Task: estimate the transition-state theory on r²SCAN+rVV10 (no better than guessing on published processes) result for the initial uptake of (cyclopentadienyl)trimethoxohafnium with no inhibitor on bare Cu(111) surface relative to amorphous Al2O3 with 7.2 OH nm⁻² (precursor partial pressure 10 Pa) (remark: this method missed its lab check on sticking probabilities; first steps on ideal surfaces, not a film's selectivity; one patch of a glass that a learned potential made; the limits are for a further step that takes 1 s or no time; the slab has a lower form; this approach missed its lab check on selectivity).
Answer: lower limit of log10 of the uptake rate on Cu(111) over that on Al2O3 (150 °C) -1.7, lower limit of log10 of the uptake rate on Cu(111) over that on Al2O3 (250 °C) -5.2, lower limit of log10 of the uptake rate on Cu(111) over that on Al2O3 (350 °C) -6.6, upper limit of log10 of the uptake rate on Cu(111) over that on Al2O3 (150 °C) -0.2, upper limit of log10 of the uptake rate on Cu(111) over that on Al2O3 (250 °C) -1.4 and upper limit of log10 of the uptake rate on Cu(111) over that on Al2O3 (350 °C) -2.4